DFT results

1. tetragonal Nb₅Te₄ (space group I4/m, No. 87), tantalum atom occupying a niobium lattice site (Ta(Nb)) (12-fold site), 1 in 15: DFT-r2SCAN energy of substitution 0.22 eV
2. monoclinic Hg₃Cd₅Se₄Te₄ (space group Pm, No. 6), phosphorus atom occupying a tellurium lattice site (P(Te)) (site 1 of 4), 1 in 8: MS-B86bl (remark: doubtful: it includes the strain energy of another functional's geometry) energy of substitution 1.66 eV